First-principles data

According to DFT-PBEsol, the (010) surface of Bi1 Mo1 O4 in Pnc2, no. 30 (t_film = 8.1 Å) has a total magnetic moment per atom of 0.04 Bohr magnetons per atom.